Simulation summary

With LDA on r2SCAN+rVV10 geometries, we obtain for a free-standing (010) film of 6 cation layers cut from antipolar orthorhombic (Pbca) Hf0.5Zr0.5O2 (indexed on a 10.0 × 5.2 × 5.1 Å cell, Hf and Zr in alternate planes, with 2 H2O taken up on each face per 51 Å² cell) (remark: the same calculation in r2SCAN+rVV10 missed its lab check; the bare film is only metastable) an energy change from the bare film (per H2O taken up, negative if favorable) of -2.535 eV.

Calculations on a free-standing (001) film of 2 cation layers cut from polar orthorhombic (Pca21) ZrO2 (polar axis c, 1×2 cell, with 1 × (O²⁻ added on the positive face and O²⁻ taken off on the negative face) per 53 Å² cell, faces named by its polarization as cut) with HSE06 on r2SCAN+rVV10 geometries (remark: not checked against measurements; the film left that phase as it relaxed, and what it became depends on the search; rough, as the bare film leaves this phase) yield an energy change from the bare film (per pair of charges put on the faces, negative if favorable) of -0.933 eV.

With PBEsol on r2SCAN+rVV10 geometries, we obtain for a free-standing (101) film of 6 cation layers cut from polar orthorhombic (Pca21) HfO2 (polar axis c, 1×2 cell, with 1 × (O²⁻ added on the positive face and O²⁻ taken off on the negative face) per 73 Å² cell) (remark: not checked against measurements; the bare film is only metastable) an energy change from the bare film (per pair of charges put on the faces, negative if favorable) of -1.797 eV.